Task: estimate the r²SCAN result for an In atom (neighbours O at 2.10, 2.20, 2.21 and 2.22 Å; nearest metal Ga at 3.07 Å; 3.54 Å from the defect) with the most spin in its sphere at interstitial H (charge 0; as a hydroxyl; nearest metals Ga at 2.4 Å, Zn at 2.6 Å, In at 2.7 Å, Ga at 3.2 Å and Zn at 3.2 Å) in amorphous InGaZnO4 of low density (4.75 g/cm³) (remark: not checked against measurements; a learned potential made the glass; it may ionize in a larger cell; this method's Ga and In couplings were 30 to 70% too small in two measured radicals; the isotropic part lacks core polarization).
Answer: isotropic hyperfine constant A$_{iso}$ of ¹¹⁵In 5851 MHz, weakest principal hyperfine coupling to the indium-115 nucleus 5765 MHz, ¹¹⁵In hyperfine coupling tensor principal component (intermediate in magnitude) 5768 MHz and A$_{max}$(¹¹⁵In) (hyperfine principal value of largest magnitude) 6018 MHz

Task: estimate the r2SCAN+rVV10 on rev-vdW-DF2 geometries result for an ordered monolayer of the phosphonic acid C18H39O3P (R-PO(OH)2 → RPO3* + H2, R = octadecyl) on bare Co(0001) substrate (remark: this kind of calculation missed its lab check).
Answer: most favourable monolayer density in terms of energy per molecule (of 3.17, 3.81 and 4.76) 4.76 molecules/nm²

Task: estimate the r2SCAN ΔSCF result for a Cr$_\text{Ti}$ center in rutile (titania) (charge +2, atom: O with 1 Cr at 1.69 Å and 2 Ti at 2.16 to 2.22 Å, 1.7 Å from the defect) (remark: such values missed their lab check).
Answer: initial-state O 1s binding-energy shift with respect to the pristine crystal 1.43 eV

Q: What does rev-vdW-DF2//r2SCAN+rVV10 give for the ligand transfer F* + Hacac → acac* + HF, which hands acac to a top Li atom (originally bonded to 5 F) on LiF(100) surface (1.18 nm^2 surface supercell) (remark: r2SCAN+rVV10 missed its lab check on barriers; a higher saddle may lie on the way; a lower path may exist; other bonds change too; the barrier may be largely the molecule's release from another site; the saddle may be that of another motion)?
A: The backward barrier from the adsorbed product state is 0.24 eV.

Task: estimate the optB88-vdW//rev-vdW-DF2 result for Al(CH$_3$)$_3$ on Rh(211) with 7.5 preadsorbed CH$_3$ per nm² (cell cross-section 1.07 nm^2) (remark: the same calculation in rev-vdW-DF2 missed its lab check on clean surfaces; an adsorbed state may be short-lived; it may split as it lands; it binds differently on the clean surface).
Answer: coverage-induced change in adsorption energy from the clean surface (positive if weaker) 1.62 eV

Task: estimate the r²SCAN result for scandium trialuminide (Al$_3$Sc) (Pm$\bar{3}$m, no. 221) (L12 phase, under P = −2 GPa, tensile loading along [100], remaining stress components relaxed, stress and strain referred to the hydrostatic state) (remark: past the first instability in r2SCAN).
Answer: min. phonon freq. (12.5% tensile strain, small-supercell q-points, excl. Γ acoustic modes, imaginary if < 0) -0.59 THz, min. phonon freq. (15% tensile strain, small-supercell q-points, excl. Γ acoustic modes, imaginary if < 0) -2.58 THz and min. phonon freq. (22.5% tensile strain, small-supercell q-points, excl. Γ acoustic modes, imaginary if < 0) -4.76 THz

Task: estimate the optB88-vdW//rev-vdW-DF2 result for atomic I adsorbed on Si-terminated tetragonal MoSi2(112) precovered with 2.4 (CH3)3CN per nm² (1.65 nm² cell) (remark: the same calculation in rev-vdW-DF2 missed its lab check on clean surfaces).
Answer: surface binding energy of the adsorbate, E$_b$ (negative if bound) -2.57 eV

Task: estimate the r2SCAN+rVV10 result for threefold-coordinated Si atom bonded to two Si and one O, close to the HfO$_2$/Si(001) interface (0.4 Å into the Si from interface 1, the upper (001) face of Si against HfO2, total charge 0, reaction: Si-F + H2O → Si-OH + HF) (remark: one path at one site in one model; an end point may not be fully relaxed; not checked against measurements).
Answer: energy of the initial state with respect to a lone neutral passivated site and a free H$_2$O molecule -0.28 eV and energy of the final configuration relative to an isolated uncharged passivated centre and one H$_2$O molecule in vacuum 0.35 eV

Q: What does PBEsol on rescaled r2SCAN geometries give for the bound P–vacancy pair, with the vacancy on the Ir site, in iridium monosilicide (IrSi) (Pnma, no. 62) (5-fold Ir-coordinated P, one Si transferred from the Si to the Ir sublattice, relative to the defect-free host, P supplied by PH$_3$ with H$_2$ as by-product, Ir at its elemental chemical potential) (remark: not checked against measurements)?
A: The E$_{sol}$ (no ZPE) is 1.90 eV and the solution energy E$_{sol}$ with r²SCAN ZPE is 1.73 eV.

Q: What does r²SCAN give for Al substituting for Ir at the coincidence interface of IrAl(110) with O-terminated α-quartz SiO2(0001) (one antisite atom per 1.27 nm², matched at 10:6 surface cells, rotated by 0°, SiO2 strained by 1.4% and -0.6%) (remark: this method missed its lab check; an idealized interface, with no sites tried inside the SiO2; the partner has distorted; the host has moments that may be an artifact; the conductor would break within itself first; the fracture surfaces are metastable; the bare oxygen-rich face may have a lower form)?
A: The Rice–Wang ΔW$_{sep}$ per antisite atom, antisite on the IrAl fracture surface (negative = embrittling) is 0.74 eV and the change in the ideal work of separation per unit area, antisite on the IrAl fracture surface is 0.09 J/m2.

Task: estimate the r²SCAN result for an Al$_\text{Si}$-Zr$_\text{Si}$ pair in α-quartz silicon dioxide (net magnetization 2 μB (q = +1), 1 μB (q = 0), metastable geometry for q = 0) (remark: it has rearranged away from the named sites; the same atoms are lower as another defect; one charge would lose its carrier to a band; this method missed its lab check).
Answer: donor level (0/+1) above E$_v$ -0.58 eV and donor level (0/+1) below E$_c$ 7.18 eV

Task: estimate the RPBE-D3//r2SCAN+rVV10 result for O$_3$ adsorbed on the (10$\bar{1}$0) face of β-Si$_3$N$_4$ carrying 4.5 × 10¹⁴ cm⁻² NH$_2$ and 4.5 × 10¹⁴ cm⁻² NH (coverage 0.76 per nm², reacted: split into NOH2 (with NH2 from the surface, unbound) and O2 (on Si), 1 O-O bond opened) (remark: not checked against measurements; other products may be lower).
Answer: adsorption energy of the reacted state relative to the gas-phase molecule (negative if exothermic) -1.16 eV

Q: What does rev-vdW-DF2 give for the band of the Si-O stretch of OH bonded to Si (one mode per cell) at the reacting site after the step O-H* + O-MoO2Cl* → (O)2MoO2* + HCl (earlier: MoO2Cl2 binds at O-H and loses Cl as HCl) on dimerized Si(100)-(2×1) slab with one Si–OH and one Si–H bond per dimer (all Si–OH on the same side of the row) (supercell cross-section 1.2 nm²) (remark: the product may have lower forms)?
A: The average length of the stretching bonds is 1.688 Å.

Q: What does RPBE on rescaled rev-vdW-DF2 geometries give for indiffusion of atomic phosphorus at the silicon/titanium-terminated TiSi(210) surface (axes b < c < a, 1.0 P atoms/nm², from its most stable site on the surface to that up to 2.15 Å deep) (remark: not checked against measurements; a lower route may have been missed; the saddle leads to a state with a displaced host atom)?
A: The overall barrier height excluding zero-point energy is 2.90 eV.

Task: estimate the RPBE ΔSCF on r2SCAN+rVV10 geometries result for a C atom (bonded to 2 H and 2 C) of intact adsorbed CpH on Ir(111), with a quarter layer of O in fcc hollows (2×2) (coverage 0.98 per nm²) (remark: its lab check passed, but had no case like this; a bond of the surface opens).
Answer: C 1s core-level binding energy relative to E$_F$ (calibrated against one experimental peak) 284.21 eV

Q: What does r²SCAN give for an O atom (bonded to 4 Zn; 3.35 Å from the defect) at interstitial H (charge +1; as a hydroxyl; nearest metals Zn at 2.3 Å, Zn at 2.5 Å, Ga at 2.6 Å, Zn at 2.8 Å and Ga at 2.9 Å) in amorphous Ga-Zn-O with Ga:Zn = 1:2 (remark: not checked against measurements; a learned potential made the glass; includes a lasting rearrangement of the glass; without the cell's charged background, about 0.2 eV higher per unit of positive charge; with the core hole its sign may differ)?
A: The initial-state O 1s core-level binding energy shift relative to the O average in the defect-free film is 0.03 eV and the initial-state ΔBE(O 1s) vs. the same atom without the defect is -0.32 eV.

Q: What does optB86b-vdW on r2SCAN geometries give for vacancy-mediated migration of Ir in Ni$_2$Al$_3$ (P$\bar{3}$m1, no. 164) (substitutional on the Al site, paired with V_Al) (remark: not checked against measurements; activation energies built on it missed their lab check)?
A: The activation energy for migration within the (001) plane is 1.48 eV, the upper limit on the migration energy for diffusion in all three dimensions is 1.84 eV and the E$_{saddle}$,max (solute hops) − E$_{min}$ (solute–vacancy pair) is 1.48 eV.

Q: What does HSE06 give for an Al$_\text{Si}$ center in zircon-type ZrSiO$_4$ (charge 0, spin 1/2, about Cs symmetry, nucleus: Al with 4 O at 1.70 to 1.82 Å, part of the defect, 1.82 Å from the atom with the most spin) (remark: a lower, rearranged state exists; the sign means little, as η is near 1)?
A: The quadrupole coupling constant C$_Q$(²⁷Al) is 13.5 MHz and the quadrupole asymmetry parameter is 0.95.

Q: What does LC-ωPBE-D3(BJ)/SMD//B3LYP-D4 give for the hafnium silicate model compound SiF$_3$-OHf(OH)$_3$ undergoing Si–O cleavage by H$_3$PO$_4$ in aqueous medium (explicit solvation by 3 further H2O, 1 mol dm⁻³ etchant, by an associative mechanism) (remark: this method missed its lab check; the metal has fewer neighbors than in many solids, so may react far more easily than its film; the metal may hold too few waters; forms with a further bridge, which can be much lower, were left out)?
A: The largest free energy barrier at 25 °C measured from the reactants or any preceding minimum is 60.8 kJ/mol and the log10 of the Eyring rate constant per bond (s⁻¹) at 25 °C and 1 M etchant is 2.1.

Q: What does RPBE//rev-vdW-DF2 give for the dissociation of adsorbed Si$_3$H$_8$ into adsorbed SiH$_3$SiH$_2$SiH$_2$ and H on the Ni-covered, Si-terminated NiSi$_2$(111) surface (15.6 Ni nm⁻²) (cell cross-section 1.15 nm^2) (remark: an adsorbate has partly split; it may split as it lands)?
A: The activation energy (E$_a$) relative to the adsorbed reactant state is 0.24 eV.

Q: What does scalar-relativistic Hartree-Fock give for a pair of neutral Tc and Re atoms in vacuum (lowest state found, E(AB) − E(A) − E(B)) (remark: not checked against measurements; lacks spin-orbit coupling, which matters here)?
A: The interaction potential at an internuclear distance of 1.1 Å is 138.4 eV, the interaction potential at an internuclear distance of 1.2 Å is 84.79 eV, the interaction potential at an internuclear distance of 1.3 Å is 51.91 eV, the interaction potential at an internuclear distance of 1.4 Å is 32.11 eV, the interaction potential at an internuclear distance of 1.5 Å is 20.24 eV and the interaction potential at an internuclear distance of 1.6 Å is 13.48 eV.

Q: What does r²SCAN give for a freestanding 3.01-nm-thick (111)-oriented thin film of titanium monoaluminide (TiAl) (P4/mmm, no. 123) (orientation relative to the four-atom cell axes, thickness of 13 atomic planes) (remark: this method missed its lab check on elements' work functions; magnetic here, unlike the bulk, perhaps spuriously)?
A: The electron work function is 4.35 eV.

Task: estimate the HSE06 (partly with r2SCAN force constants) + T-matrix and Boltzmann transport result for Bi replacing Al in alpha-Al2O3 (R-3c, no. 167) (charge state +2, free-carrier scattering neglected, defect concentration 1 × 10²⁰ cm⁻³, directionally averaged) (remark: the same calculation in r2SCAN missed its lab check on dopants that give free carriers; may not be converged in the phonon mesh).
Answer: phonon thermal conductivity at room temperature with the defect's mass mismatch but unchanged force constants 26.2 W/(m·K)

Q: What does r2SCAN molecular dynamics give for one impact of a neutral 50 eV Ar atom on clean (110) surface of tungsten (normal incidence, impact parameters 1.57 Å and 1.69 Å to two topmost W atoms, T = 0 K) (remark: one trajectory, not a mean)?
A: The maximum depth d$_{max}$ of Ar below the topmost host atom (negative above it) is 0.81 Å, the minimum projectile–W separation during the impact is 1.47 Å and the maximum E$_{recoil}$ over all W atoms of the slab is 14.30 eV.